DFT results

- Mg3RhPt2 (space group No. 164): DFT-HSE06 (remark: doubtful: it includes the strain energy of another functional's geometry) formation energy -0.9 eV/atom
- Heusler ScCu2Ga (space group Fm-3m): DFT-r2SCAN formation energy -0.4 eV/atom